DFT results

## Rb4SnO4 in P-1
revPBE results
remark: doubtful: it includes the strain energy of another functional's geometry
formation energy: -1.32 eV/atom

## Fe4VC2P in I4/mcm
GGA-PBE results
lattice constant a: 5.584 Å
lattice constant c: 9.690 Å